Calculated properties

- Y$_{13.2}$Si$_{11.3}$B$_{10.2}$Al$_3$O$_{62.3}$ glass: r2SCAN+rVV10 (remark: a learned potential made the glass) harmonic c$_V$ at 100 K 0.228 J/(g K), harmonic c$_V$ at 150 K 0.351 J/(g K), harmonic c$_V$ at 200 K 0.450 J/(g K), harmonic c$_V$ at 250 K 0.529 J/(g K), harmonic c$_V$ at 300 K 0.594 J/(g K), harmonic c$_V$ at 400 K 0.690 J/(g K)
- amorphous As31Ge7Se62: r2SCAN+rVV10 (remark: a learned potential made the glass) harmonic c$_V$ at 100 K 0.223 J/(g K), harmonic c$_V$ at 150 K 0.267 J/(g K), harmonic c$_V$ at 200 K 0.288 J/(g K), harmonic c$_V$ at 250 K 0.299 J/(g K), harmonic c$_V$ at 300 K 0.306 J/(g K), harmonic c$_V$ at 400 K 0.313 J/(g K)